Computed values

Hacac adsorbed on Al/Cu-terminated θ-CuAl2(101), Hacac: acetylacetone (enol) by rev-vdW-DF2 (remark: this method missed its lab check on binding energies) → harmonic free energy of adsorption at 10 Pa (200 °C) 0.21 eV, harmonic free energy of adsorption at 10 Pa (300 °C) 0.50 eV, harmonic free energy of adsorption at 10 Pa (400 °C) 0.79 eV